Simulation summary

We ran HSE on WSiO4 (I41md) and found that its calculated direct band gap is 1.910 eV.
When PdSrH₄ (Immm, orthorhombic) is calculated with GW (G0W0@PBEsol), the calculated direct band gap is 3.091 eV.
When SrBaNF (R3m, rhombohedral) is calculated with HSE, the calculated direct band gap is 3.062 eV.
When HfPb2GeO8 (Cmm2) is calculated with SCAN, the calculated direct band gap is 0.613 eV.